Simulation summary

When Ag4H3F (I4/mmm) is calculated with GGA-PBEsol, the lowest q = 0 optical phonon frequency ν_opt (minus sign if imaginary) is -432.6 1/cm.